Compound	System	Theory	Remark	Dissociation energy at 0 K [eV]
the gas-phase dissociation C2F5CN⁺ (much stretched) → CF2CF2CN + F⁺	parent molecule: pentafluoropropionitrile	ωB97M-V//ωB97X-D3(BJ)	not checked against measurements; DFT may falsely share the charge between the ion's pieces	10.52
breakup of the free negative ion HfCl3(NH2)⁻ into HfCl2(NH2) and Cl⁻ fragments	-	ωB97M-V//ωB97X-D3(BJ)	not checked against measurements	2.38
gas-phase dissociation SeCl(OiPr)⁺ → Se(OiPr)⁺ + Cl	-	ωB97M-V//ωB97X-D3(BJ)	not checked against measurements; the ion is at best metastable	2.58
gas-phase dissociation Ga(allyl)Me⁻ → GaMe + allyl⁻	-	ωB97M-V//ωB97X-D3(BJ)	not checked against measurements	1.55
the gas-phase dissociation SnH2F⁺ → SnH2 + F⁺	-	ωB97M-V//ωB97X-D3(BJ)	not checked against measurements	13.26
gas-phase dissociation InMe2(CF3)⁻ → InMe(CF3)⁻ + CH3	-	ωB97M-V//ωB97X-D3(BJ)	not checked against measurements	1.59
breakup of the free negative ion CoI(CO)2⁻ into Co(CO)2 and I⁻ fragments	-	ωB97M-V//ωB97X-D3(BJ)	not checked against measurements; the double hybrid and the other functionals disagree; unsure, as CCSD(T) disagrees; spin-contaminated	1.46
gas-phase dissociation Ir(C5Me5)(CO)⁺ → Ir(CO)⁺ + C5Me5	-	ωB97M-V//ωB97X-D3(BJ)	not checked against measurements	5.56
gas-phase dissociation SiEtCl2⁻ → SiCl2 + C2H5⁻	-	ωB97M-V//ωB97X-D3(BJ)	not checked against measurements	4.29
the gas-phase dissociation RuF2Cl2⁺ → RuF2Cl⁺ + Cl	-	ωB97M-V//ωB97X-D3(BJ)	not checked against measurements; a ground state's spin is unsure	2.21
the gas-phase dissociation Mo(C2H4)(CO)3⁺ → Mo(CO)3⁺ + C2H4	-	ωB97M-V//ωB97X-D3(BJ)	not checked against measurements; far from the other functionals	1.71
gas-phase dissociation MoCl3(PMe3)⁻ → MoCl2(PMe3)⁻ + Cl	-	ωB97M-V//ωB97X-D3(BJ)	not checked against measurements; a ground state's spin is unsure	4.98
gas-phase dissociation NiCl2(thf)⁺ (in loosely held pieces) → NiCl(thf)⁺ + Cl	thf: tetrahydrofuran	ωB97M-V//ωB97X-D3(BJ)	not checked against measurements; DFT may falsely share the charge between the ion's pieces	2.23
gas-phase dissociation CHF2OCH3⁻ (in loosely held pieces) → CHF2 + OCH3⁻	parent molecule: difluoromethyl methyl ether	ωB97M-V//ωB97X-D3(BJ)	not checked against measurements; the ion is at best metastable	2.76
formation of CHFBr⁻ and I from the weakly bound fragment complex CHFBrI⁻ in the gas phase	-	ωB97M-V//ωB97X-D3(BJ)	not checked against measurements	1.96
gas-phase dissociation SbCl2(NHMe)⁺ → SbCl(NHMe) + Cl⁺	-	ωB97M-V//ωB97X-D3(BJ)	not checked against measurements; the ion is at best metastable	7.83